DFT results

r2SCAN+rVV10 gives a perovskite superlattice with SrTiO3 and CaTiO3 layered parallel to the (001) plane (alternating 3 and 1 cation planes, zero stress) (remark: not checked against measurements) an energy measured from the phase-separated perovskites 0.75 SrTiO3 + 0.25 CaTiO3 of 36.7 meV per formula unit.